Calculations on a beta-RbSiH3(001) slab (film thickness 13.2 Å) with HISS+SOC yield a calculated VBM–CBM gap of 3.24 eV.
Calculations on a (101) film of NbPd (about 9 Å thick ({111} on the underlying cubic axes), with Ta for the outermost Nb) with WC yield a density of electronic states g(E) within roughly 0.2 eV on either side of the Fermi level of 0.942 states/eV per atom.
With PBEsol, we obtain for the neutral Cu interstitial (Cu(i)) in In2Al4P5Sb [P3m1, trigonal] (simulation box of 36 atoms) (remark: doubtful) a total magnetic moment per cell of 0.957 Bohr magnetons.
Calculations on a neutral Pb vacancy (V(Pb)) (next to 2 S, 3 Se and 1 Te) in Pb6S2Se3Te [P-1, triclinic] (relative to the pure elements, supercell of 36 atoms) with LDA (remark: doubtful: it includes the strain energy of another functional's geometry) yield an energy of formation of 2.37 eV.
With r²SCAN, we obtain for a RhPt4Al5(110) slab [P4/m, tetragonal] (film thickness 14.3 Å) a surface energy per unit area of 1.73 J m-2.
Calculations on a neutral vanadium vacancy (Vac(V)) in Hf2Ti2VN5 [R-3m, rhombohedral] (simulation box of 40 atoms) with PBEsol yield a density of electronic states g(E) within roughly 0.4 eV on either side of the Fermi level of 0.409 states/eV per atom.
With r²SCAN, we obtain for Y6SiTe3Se2 [C2/m] a density of electronic states g(E) within roughly 0.4 eV on either side of the Fermi level of 0.393 states/eV per atom.
Calculations on Ga2TeS [P63mc] with PET-OMat-S+D3(BJ) (machine-learned potential) yield a G_Hill of 16.42 GPa, a Hill-averaged Young's modulus of 41.60 GPa, a c11 of 80.67 GPa, a c12 of 21.51 GPa, a c13 of 10.33 GPa and a c33 of 40.25 GPa.
With HSE06, we obtain for a Ge atom occupying a P lattice site (Ge(P)) (4-fold site) in CsCd4P3 [P4/mmm, tetragonal] (1/12 substitution) (remark: doubtful: the cells may be in different spin or electronic states, so their differences needn't come from the stated change) a calculated widest band gap in the vicinity of the Fermi level of 0.797 eV.
Calculations on a Sn2Ge3SeTe4(11-20) slab [R3m, rhombohedral] (film thickness 8.7 Å) with HISS yield a calculated VBM–CBM gap of 1.29 eV.
Calculations on a Cs2SrSn2S4(110) slab [C2/m, monoclinic] (film thickness 7.9 Å) with rSCAN yield an ionisation energy of 4.05 eV.
Calculations on a neutral Pd vacancy (V(Pd)) in Co3Pd [P4/mmm, tetragonal] (simulation box of 32 atoms) with BEEF-vdW yield a density of electronic states g(E) within roughly 0.4 eV on either side of the Fermi level of 1.199 states/eV per atom, a spin polarization around the Fermi energy of -76.07 %, a total magnetic moment per cell of 44.01 Bohr magnetons and a largest local spin magnetic moment μ_spin of 1.827 Bohr magnetons.
With HSE06, we obtain for Bi3Te2Se2 [C2/m, monoclinic] a calculated VBM–CBM gap of 0.00 eV.
With SevenNet-l3i5+D3(BJ) (machine-learned potential), we obtain for a neutral Cd vacancy (V(Cd)) (next to 3 S and 1 Se) in Cd5S2Se2Te [P1, triclinic] (relative to the pure elements, supercell of 30 atoms) an energy of formation of 2.74 eV.
Calculations on a Te atom occupying an As lattice site (Te(As)) in In6N2P3As [Cm, monoclinic] (1/4 substitution) with PBEsol (remark: doubtful) yield a substitutional energy of -0.06 eV.
When undoped Zr3N4 (cubic (c-Zr3N4), I-43d) is measured, the band gap is 1.6 eV. Calculations on a Pb atom occupying a Zr lattice site (Pb(Zr)) in c-Zr3N4 (1/12 substitution) with GW (G₀W₀@PBEsol) yield a calculated widest band gap in the vicinity of the Fermi level of 0.571 eV and a calculated energy gap between occupied and unoccupied states of 0.571 eV.